Simulation summary

We ran DFT-PBEsol on a Mn_Cr center in Y2CrMoCSi2 [Cm] (1 in every 4 substituted) and found that its substitution energy is -0.21 eV.
We ran DFT-HSE06 on an Au_Zn center in orthorhombic ZnGeN2 [Pna21] (1 in every 8 substituted) (remark: doubtful: it includes the strain energy of another functional's geometry) and found that its substitution energy is 4.57 eV.
We ran AM05 on Sb substituting for Ge in Zr4NiGe [I422] (1 in 4) (remark: doubtful: it includes the strain energy of another functional's geometry) and found that its substitution energy is 0.43 eV.
We ran MACE-MPA-0+D3(BJ) (machine-learned potential) on a Bi_Ca center in CaMgAsO4F [C2/c] (1 in every 4 substituted) and found that its substitution energy is 4.53 eV.